{"formula": "Si(100)-(2×1) with Br-saturated dimers (1 Br on each dimer Si)", "case": "one impact of a neutral 5 eV H atom, incident along the normal, aimed at a point 0.1 Å from the highest Si atom, on a line that passes 0.77 Å from Br 2.1 Å above the top and 0.10 Å from Si at the top, slab at 0 K", "xc": "DFT-r2SCAN", "remark": "not checked against measurements; a longer run might end differently; one trajectory, not a mean", "lasting energy change (of the relaxed slab holding the H and whatever left it, at rest, over the untouched slab and the free projectile) [eV]": -0.95}
{"formula": "fluorinated monoclinic HfO2(-111), with 18.3 F per nm²", "case": "one impact of a neutral 35 eV Ar atom, incident along the normal, aimed at a point 0.1 Å from the middle of the widest gap between the top atoms, on a line that passes 1.73 Å from F 1.0 Å above the top and 1.85 Å from F 0.3 Å above the top, slab at 0 K", "xc": "RPBE on r2SCAN geometries", "remark": "not checked against measurements; one trajectory, not a mean; too near zero to tell its sign", "lasting energy change (of the relaxed slab and whatever left it, at rest, over the untouched slab and the free projectile) [eV]": -0.09}